[HSE06 hybrid DFT] interstitial O near the interface of SiO2 on Si0.5Ge0.5(001) strained to Si, 0.8 Å into the Si0.5Ge0.5 from interface 2, bonded to 2 Si at charge 0, bonded to 2 Si at charge -2 (remark: one site in one model; one charge is only metastable; its rebonding leaves an atom further out short of a bond; not converged with the cell's size; its depth differs with its charge; this method missed its lab check; includes rebonding): position of the vertical -1 → 0 level above the top of the valence band of Si0.5Ge0.5 = 0.29 eV, E_rel (q: -1 → 0, after the vertical transition) = 2.26 eV, ΔQ (0/-1) = 11.7 amu^½ Å